Computed values

Task: estimate the LDA on r²SCAN+rVV10 geometries result for a free-standing (100) film of 6 cation layers cut from polar orthorhombic (Pca21) HfO2 (polar axis c, 1×2 cell, bare, doped with 2 Sc for Hf and 1 O vacancy per 51 Å² cell, dopants in the second cation layer) (remark: not checked against measurements).
Answer: solution energy of Sc taking up bixbyite Sc₂O₃ and giving off monoclinic HfO₂ 0.405 eV per Sc and ΔE_vac(doped) − ΔE_vac(undoped) with ΔE_vac taken as dopant-side face minus far face -0.28 eV